Simulation summary

## AlCsTe₂ [C2], using the CsGaTe₂ cell parameters
LDA results
calculated VBM–CBM gap: 2.1 eV

## KLiSe₂Zn [I4̄m2]
HSE06 results
calculated VBM–CBM gap: 2.9 eV

## ordered In₀.₅Al₀.₅P₀.₅As₀.₅ [P4̄m2]
r2SCAN results
calculated VBM–CBM gap: 1.4 eV

## tetragonal NbO₄Y [I4₁/a]
PBEsol+U results
calculated VBM–CBM gap: 3.8 eV
observed: NbO4Y (C2/c): optical gap = 4.4 eV (luminescence excitation spectrum)

## InAl3PAs3 [Pmm2], at 2 GPa
evGW@r2SCAN results
calculated VBM–CBM gap: 2.1 eV

## BeMn₃Se₄ [Cm]
LDA results
calculated VBM–CBM gap: 0.9 eV

## Cl₄Fr₂I₂Mn [I4/mmm]
PBEsol+SOC results
calculated VBM–CBM gap: 0.0 eV

## BrCs₂I₃Sn [I4mm]
HSE06 results
calculated VBM–CBM gap: 1.4 eV

## ordered Mg₀.₇₅Zn₀.₂₅Se₀.₂₅Te₀.₇₅ [Cm], biaxial ε∥ = +0.75%, (100) plane
HSE06 results
calculated VBM–CBM gap: 2.5 eV

## AlIn₂N₄Y [I4̄]
CAM-B3LYP results
calculated VBM–CBM gap: 5.2 eV

## Ca₅NbO₆ [C2/m]
PBEsol results
remark: doubtful: a missing or small moment may come from starting with too little spin, or none
calculated VBM–CBM gap: 0.0 eV

## BiIn₄S₄Sb₃ [P1]
HSE06+D3(BJ) results
calculated VBM–CBM gap: 1.2 eV